## LiGaAsI in R3m, (11-20) surface, 10.4 Å film
PBE+D3 results
ionization potential: 5.0 eV